With rev-vdW-DF2 with spin-orbit coupling, we obtain for 4L MoS₂ (AbA BaB AcA CaC) (sites labeled bottom to top, uppercase for anions and lowercase for cations) (remark: not checked against measurements) a layer-projected weight of the conduction band minimum (CBM) on layer 1 from the bottom of 20 %, a layer-projected weight of the conduction band minimum (CBM) on layer 2 from the bottom of 46 %, a layer-projected weight of the conduction band minimum (CBM) on layer 3 from the bottom of 26 % and a layer-projected weight of the conduction band minimum (CBM) on layer 4 from the bottom of 8 %.